First-principles data

GGA-PBEsol predicts that Sn3SeTe2 in P-3m1 has a formation energy of -0.3 eV per atom.

SevenNet-0 (machine-learned potential) gives Rb₄Cl₃F in Pm3̄m a formation energy of -2.1 eV per atom.